r2SCAN+rVV10 run on rutile TiO2 with 1 Ge for Ti in 8 formula units, (101) film clamped to the lattice of MoO2, space group P1 (remark: not checked against measurements) finished: O weight at the valence band maximum (VBM) = 0.95, Ti weight at the valence band maximum (VBM) = 0.05, fraction of Ti character at the bottom of the conduction band = 0.93, fraction of O character at the bottom of the conduction band = 0.05
LAK on r2SCAN geometries run on amorphous InGaZnO4 (cooled at 270 K/ps), In atom (bonded to 5 O; 2.86 Å from the defect) at an O vacancy holding two H (charge +2; as one H on metal and a hydroxyl; the missing O was bonded to 2 Ga and 1 Zn; nearest metals Ga at 1.8 Å, Zn at 1.9 Å, Ga at 2.4 Å, In at 2.8 Å and Zn at 3.6 Å) (remark: such values missed their lab check, which had only other elements; a learned potential made the glass; includes a lasting rearrangement of the glass) finished: QCC C_Q for In-115 = 216 MHz
r2SCAN meta-GGA run on NiAl (Pm-3m), interstitial C (Cᵢ) diffusion, at the highest saddle for diffusion in three dimensions, C next to 2 Ni and 2 Al finished: net Bader charge of carbon = -1.98 e, V_Bader(C) = 12.1 Å³
DD-r2SCAN run on diamond (C), substitutional vanadium impurity, in its lowest form at each charge finished: relaxation volume ΔV_rel of the +1 charge state, Fermi energy at the valence band edge = 9.6 Å³, relaxation volume in charge state +1 with the Fermi level at the conduction band minimum = 10.4 Å³, sensitivity of the defect formation energy to biaxial tensile strain in the (001) plane, charge state +1, electron chemical potential at the VBM = -501 meV/%, rate of change of the formation energy with uniaxial-stress tensile strain along [110], q = +1, Fermi energy at the valence band edge, lowest value over orientations = -345 meV/%, max ∂E_form/∂ε for [110] uniaxial stress, tension positive, maximum taken over orientations, charge state q = +1, εF = VBM = -151 meV/%
r2SCAN meta-GGA run on amorphous oxide with a metal composition of In:Ga:Zn = 10:1:1, In atom (bonded to 6 O; 3.64 Å from the defect) at interstitial H (charge +1; as a hydroxyl; nearest metals Ga at 2.4 Å, In at 2.6 Å, In at 2.9 Å, In at 3.1 Å and In at 3.3 Å) (remark: not checked against measurements; a learned potential made the glass; includes a lasting rearrangement of the glass; without the cell's charged background, about 0.2 eV higher per unit of positive charge; with the core hole its sign may differ) finished: initial-state chemical shift of the In 1s binding energy from its mean in the defect-free film = -0.04 eV, initial-state chemical shift of the In 1s XPS binding energy from the same atom's defect-free value = 0.10 eV
r2SCAN+rVV10 run on AlSb (F-43m), interstitial Si (remark: the spin is unsure; a lower state may be missing) finished: number of unpaired spins in charge state +2 = 0.0, number of unpaired spins in charge state +1 = 1, number of unpaired spins in charge state 0 = 0.0, number of unpaired spins in charge state -2 = 0.0, Si local moment for q = +1 (PAW sphere) = 0.15 μ_B
a collision-limit estimate on ωB97M-V//PBE0-D3(BJ) with Lindemann falloff run on gas-phase reaction MoOCl4 → MoCl4 + O (remark: not checked against measurements; unsure, as CCSD(T) disagrees) finished: log10 of the upper-bound rate coefficient in s⁻¹ (300 °C, 100 Pa N₂ buffer gas) = -20.9
rev-vdW-DF2 run on Rh(211) bearing an EtCp adlayer, 1.07 nm² cell finished: work function at an adsorbate density of 3.7 nm⁻² = 3.60 eV, average Bader charge per adsorbate at a coverage of 3.7 nm⁻² = -0.27 e
r2SCAN+rVV10 run on isolated Mg atom on defective free-standing ML GaS (one V_S, upper face), where it lands from above (remark: this method missed its lab check) finished: z − z_mid, with z_mid the mid-plane of the sheet = 2.92 Å
HISS run on an O vacancy with added 2 H near the interface of amorphous HfO2 on amorphous InGa3Zn2O8, 5.8 Å into the amorphous HfO2 from interface 1 (remark: one site in one model; shallow levels aren't counted; the passivant doesn't stay bonded at the defect) finished: stable charge state at the VBM of amorphous InGa₃Zn₂O₈ = 4 e, thermodynamically stable charge state for EF at the a-InGa₃Zn₂O₈ CBM = 2 e
PBE0-D3(BJ)//ωB97X-D3(BJ) run on the gas-phase ion-pair formation e⁻ + MgClBr → MgBr⁺ + Cl⁻ + e⁻ (remark: not checked against measurements) finished: thermodynamic energy threshold E_thr at 0 K = 8.77 eV
HSE06 hybrid DFT run on zinc-blende InP, Au on the In site (Au_In) (remark: a further charge may be stable) finished: highest stable charge state = 0.00 e, minimum stable charge q_min = -2 e